DFT results

Q: What does GFN1-xTB (tight binding) give for Ge7C in P3m1?
A: The lowest optical phonon at the zone centre (negative if imaginary) is 23.52 cm⁻¹.

Q: What does MACE-MPA-0 (machine-learned potential) give for Ge2ZrNbO6 in Amm2, No. 38?
A: The lowest optical phonon at the zone centre (negative if imaginary) is 73.14 cm⁻¹.

Q: What does optB88-vdW give for HfTe2 in P-3m1, No. 164?
A: The lowest optical phonon at the zone centre (negative if imaginary) is 76.22 cm⁻¹.

Q: What does PET-OMAD-S+D3(BJ) (machine-learned potential) give for CdMgSSe in P3m1, No. 156?
A: The lowest optical phonon at the zone centre (negative if imaginary) is 48.65 cm⁻¹.

Q: What does LDA give for 3R-MoSe2 in R3m, No. 160 ((0001) biaxial strain, ε = -1%)?
A: The lowest optical phonon at the zone centre (negative if imaginary) is 173.3 cm⁻¹.

Task: estimate the MACE-MPA-0 (machine-learned potential) result for CoPdMn in I4mm (remark: not the ground state; doubtful: it relaxed to a cell whose proportions differ from the given one's by over 8%).
Answer: lowest optical phonon at the zone centre (negative if imaginary) 121.6 cm⁻¹

Q: What does PBE give for Ba2SnTiO6 in Fm-3m, No. 225 ((001) biaxial strain, ε = -2%)?
A: The lowest optical phonon at the zone centre (negative if imaginary) is 91.56 cm⁻¹, the mean electronic relative permittivity is 5.269, the long-wavelength refractive index (mean over directions) is 2.295 and the birefringence (extraordinary less ordinary index) is -0.004.

Task: estimate the PBE+D3(BJ) result for WMoS4 in P-6m2, No. 187 (uniaxial strain ∥ [11-20]: +1%).
Answer: lowest optical phonon at the zone centre (negative if imaginary) 33.05 cm⁻¹